Simulation summary

Ti2Co4GaAl in P4/mmm, P4/mmm order with 33% unlike pairs by r2SCAN -> atomic volume 12.1 Å3/atom
Ag2Si3 in #194 by PBEsol -> compression modulus 86 GPa
Hf3NbCN2 in #44, +1% [001] uniaxial strain by PET-OMAD-S (machine-learned potential) -> strain energy per atom 1.442 meV/atom, stress along the uniaxial loading direction (positive for tension) 3.456 GPa
Y2Ag2Ga3 in #12 by r2SCAN+rVV10 -> average DOS within approximately ±0.2 eV of the Fermi level 0.368 states/eV per atom